DFT results

Al3AuSc2(10-10) surface in P63/mmc, 4.6-Å-thick slab by DFT (r2SCAN) => density of electronic states g(E) within roughly 0.2 eV on either side of the Fermi level 0.923 states/eV per atom
cubic BaSi2, neutral nitrogen in an interstitial position, supercell size: 24 atoms by DFT (r2SCAN) => maximum change in position of a host atom 0.274 Å
CS2Se3Y6(010) surface in C2/m, 5.8-Å-thick slab by BEEF-vdW (remark: doubtful: it includes the strain energy of another functional's geometry) => surface energy 0.94 J/m²
Nb2Co2Cu in P4/mbm by DFT (r2SCAN) => cell volume per atom 13.8 Å³/atom
AuHfNb in P4/nmm, neutral missing niobium atom, 24-site supercell, all Δμ = 0 relative to the elemental phases by TM (remark: doubtful: it includes the strain energy of another functional's geometry) => formation energy E_f 3.20 eV
Nb2Si2Ta(101) surface in P4/mbm, 12.3-Å-thick slab by hybrid DFT (HSE06) => density of electronic states g(E) within roughly 0.2 eV on either side of the Fermi level 0.442 states/eV per atom
BaFe2H6, thin (10-11)-oriented layer, around 9 Å in thickness, indices relative to the ordered structure's axes by DFT (r2SCAN) => density of electronic states g(E) within roughly 0.2 eV on either side of the Fermi level 0.127 states/eV per atom, spin polarization P close to the Fermi level -1.82 %, maximum atom-resolved spin moment 2.654 Bohr magnetons
As2In6N3P(10-10) surface in P31m, 17.3-Å-thick slab by DFT (LDA) => WF 4.66 eV
HfTi5N5 in C2/m by OFR2 (remark: doubtful: it includes the strain energy of another functional's geometry) => formation energy -1.86 eV per atom
F6Pb2Sr in Immm, neutral missing fluorine atom (10-fold site), 36-site supercell, all Δμ = 0 relative to the elemental phases by DFT (PBEsol) => formation energy E_f 5.44 eV
Ca2Mg6Y in P6/mmm, neutral missing magnesium atom, supercell size: 27 atoms by DFT (LDA) => density of electronic states g(E) within roughly 0.4 eV on either side of the Fermi level 0.812 states/eV per atom
Cu2P(111) surface in Fm-3m, 12.5-Å-thick slab by hybrid DFT (HSE06) => WF 4.91 eV
half-Heusler AsIrTi by vdW-DF3-opt1 => harmonic mean of the directional hole effective masses 0.392 m_0
Cd3Hg2S5 in Imm2 by DFT (PBEsol) => cell volume per atom 25.1 Å³/atom
HLaS2(010) surface in P21/m, 13.2-Å-thick slab by BLYP => E_vac − E_VBM 5.36 eV
Sr4Zn in I4/mmm by DFT (PBEsol) => cell volume per atom 41.8 Å³/atom
Cu3Ni4Zn(100) surface in I4/mmm, 4.0-Å-thick slab by DFT (r2SCAN) => spin polarization P close to the Fermi level -59.03 %, maximum atom-resolved spin moment 0.583 Bohr magnetons
N6Sc5Y in P4/mmm, lead atom occupying a scandium lattice site (site 2 of 3), 1 in every 20 substituted by hybrid DFT (HSE06) => calculated largest energy gap near the Fermi level 1.018 eV, calculated HOMO-LUMO gap 0.000 eV
AsPSc2 in P4/mmm, selenium atom occupying an arsenic lattice site, 1 in every 8 substituted by r2SCAN-L (remark: doubtful: it includes the strain energy of another functional's geometry) => substitution energy E_sub -1.02 eV
AsCdO5Sb in P-1 by LAK (remark: doubtful: it includes the strain energy of another functional's geometry) => formation energy -1.57 eV per atom
AuInNi2 in P4/mmm, neutral missing nickel atom, supercell size: 32 atoms by DFT (PBEsol) (remark: doubtful: the average over energy may be far from the value at the Fermi level itself, and can even change the other way) => density of electronic states g(E) within roughly 0.4 eV on either side of the Fermi level 0.577 states/eV per atom
Co2CuF8Sr in Cmmm by PBEsol+DMFT => maximum long-time d-shell magnetic moment in the paramagnetic phase 2.936 Bohr magnetons, maximum short-time (τ = 0) d-shell moment 2.947 Bohr magnetons
Pb5SSeTe3 in Imm2 by SevenNet-l3i5 (machine-learned potential) (remark: doubtful: the cell and its end members may not have kept one structure) => energy of mixing ΔE_mix (reference states: Pb5SSe4 and Pb5STe4, both in space group Immm) 9.699 meV/atom
orthorhombic perovskite F3FeNa(100) surface, 8.5-Å-thick slab by DFT (PBEsol) => E_vac − E_VBM 3.78 eV